LiCuAl7O14H5 in #160
functional: DFT-r2SCAN
bulk modulus B0: 172 GPa

AlIr2O6 in Pnnm
functional: DFT-r2SCAN
bulk modulus B0: 261 GPa

Pd5CuZn3 in #107
functional: DFT-r2SCAN
bulk modulus B0: 165 GPa

MgSi2O5 in #2
functional: DFT-r2SCAN
bulk modulus B0: 55 GPa

Nb4SiC3 in P63/mmc
functional: DFT-r2SCAN
bulk modulus B0: 253 GPa

HgNiMn2O6 in #146
functional: r2SCAN+U
bulk modulus B0: 169 GPa

Ag3Cd3Ga11Te20 in #1
functional: r2SCAN+rVV10
bulk modulus B0: 34 GPa

ordered Ga0.25Al0.75P in #156
functional: r2SCAN+rVV10
bulk modulus B0: 91 GPa

Li4B3C5 in #35
functional: DFT-r2SCAN
bulk modulus B0: 173 GPa

Hf3O2S4 in #58
functional: r2SCAN+rVV10
bulk modulus B0: 96 GPa

ScHfB4 in #71
functional: DFT-PBEsol
bulk modulus B0: 232 GPa

ZnNiPt2O6 in #65
functional: r2SCAN+U
bulk modulus B0: 228 GPa

Cs3KGe in #217
functional: DFT-r2SCAN
bulk modulus B0: 3 GPa

Rb2CdZn2GeTe6 in P212121
functional: DFT-r2SCAN
bulk modulus B0: 27 GPa

ordered Hg0.375Zn0.625Se in #6
functional: DFT-r2SCAN
bulk modulus B0: 59 GPa

TiZn2Sn in P4/mmm
functional: DFT-r2SCAN
bulk modulus B0: 106 GPa

Sr5Ge2N6 in C2/m
functional: DFT-r2SCAN
bulk modulus B0: 77 GPa

Ca4SnTe5 in #164
functional: DFT-r2SCAN
bulk modulus B0: 40 GPa

Sr2CuNiO4 in #38
functional: r2SCAN+U
bulk modulus B0: 98 GPa

MgInAlS4 in #160
functional: DFT-r2SCAN
bulk modulus B0: 29 GPa

LiNiAl2 in #225
functional: r2SCAN+rVV10
bulk modulus B0: 116 GPa

ScIr3B in #187
functional: DFT-r2SCAN
bulk modulus B0: 256 GPa

InNbO2F in #123
functional: DFT-r2SCAN
bulk modulus B0: 145 GPa

Sc3B4O in #166
functional: DFT-r2SCAN
bulk modulus B0: 194 GPa

MgAlTi6N8 in #225
functional: DFT-r2SCAN
bulk modulus B0: 279 GPa

La2Y in #194
functional: DFT-PBEsol
bulk modulus B0: 31 GPa

Ag2SiS3 in #44
functional: r2SCAN+rVV10
bulk modulus B0: 62 GPa

Ta3V2WC in #227
functional: DFT-PBEsol
bulk modulus B0: 250 GPa

Cd4AsI5 in P3m1
functional: r2SCAN+rVV10
bulk modulus B0: 22 GPa

Cu2(NH3)4SO4 in I-4
functional: r2SCAN+U
bulk modulus B0: 31 GPa

ordered Cu2Cd0.5Zn0.5O4 in #216
functional: DFT-r2SCAN
bulk modulus B0: 174 GPa

OsCu5AgBe3 in P4mm
functional: DFT (LDA)
bulk modulus B0: 183 GPa